r2SCAN+rVV10 gives Ag₂MoO₂F₄ [C2/m] a mean Bader basin volume (Ag) of 17.9 Å³, a mean Bader basin volume (Mo) of 8.3 Å³, a mean Bader basin volume (O) of 12.7 Å³ and a mean Bader basin volume (F) of 12.3 Å³.
DFT (r2SCAN) predicts that ZrNiZn11 [C2/m] has an interband ε2 (3 eV) of 25 and an interband ε2 (5 eV) of 7.8.
DFT (r2SCAN) gives Na₂CeCrSe₄ [P2/m] a volume of 24.4 Å³ per atom.
r2SCAN + SOC predicts that Cs₃PbZn₂F₉ [P3̄m1] has a valence spin splitting of 0.00 meV, a valence spin splitting coefficient α of 0.00 eV Å, a conduction spin splitting of 0.00 meV and a conduction spin splitting coefficient α of 0.00 eV Å.
r2SCAN+rVV10 gives AuAsSe [Pca2₁] a mean Bader basin volume (Au) of 23.0 Å³, a mean Bader basin volume (As) of 21.9 Å³ and a mean Bader basin volume (Se) of 25.1 Å³.
DFT (r2SCAN) gives Sc₂GaSb [Cmcm] an electrons per atom (filled shells, Sc 3d) of 1.8, a band centre from the Fermi level (filled shells, Sc 3d) of -1.87 eV, an electrons per atom (filled shells, Ga 4s) of 1.2, a band centre from the Fermi level (filled shells, Ga 4s) of -6.35 eV, an electrons per atom (filled shells, Ga 4p) of 2.6 and a band centre from the Fermi level (filled shells, Ga 4p) of -2.18 eV.
r2SCAN+U predicts that AcCoIrO₆ [P312] has a mean Bader charge (Co) of 1.55 e, a mean Bader charge (Ac) of 2.42 e, a mean Bader charge (Ir) of 2.25 e and a mean Bader charge (O) of -1.04 e.
DFT (r2SCAN) predicts that ordered Cs₁.₅Na₀.₅ZnSn [Pm] has a field gradient Vzz (Na) of 1.12 ×10²¹ V/m², a field gradient's asymmetry (Na) of 0.08, a quadrupole coupling size (Na) of 2.81 MHz, a highest NQR line (Na) of 1.40 MHz, a field gradient Vzz (Zn) of -12.7 ×10²¹ V/m² and a field gradient's asymmetry (Zn) of 0.21.